First-principles data

r2SCAN+rVV10 run on otherwise H-terminated Si(001)-(2×1), reaction PCl3(g) → PCl2* + Cl* (dissociative adsorption) at neighbouring atoms of two dimers in one row (bare Si and bare Si), lateral cell area of 2.36 nm² finished: P-Si bond length of the newly formed bond in the product = 2.31 Å, Cl-Si bond length of the newly formed bond in the product = 2.09 Å